Computed values

Interstitial N next to a vacancy of Y in Al3Y [P63/mmc] (in a hole beside the vacant site) was studied in LAK + defect scattering theory (remark: not checked against measurements), where its orientationally averaged specific residual resistivity (dilute limit) equals 63.8 μΩ cm per at.%.